{"compound": "AgSi2Ti", "space_group": "P4/nmm", "system": "in the HfAgSi2 lattice", "method": "r2SCAN meta-GGA", "density of states within about 0.2 eV of the Fermi energy [states/eV per atom]": 0.518}